Computed values

At the DFT-r2SCAN level, NaRu2(P2O7)2 (space group P-1, no. 2) shows a ⟨q_Bader⟩(Na) of 0.92 e, a ⟨q_Bader⟩(Ru) of 1.89 e, a ⟨q_Bader⟩(P) of 3.88 e and a ⟨q_Bader⟩(O) of -1.45 e.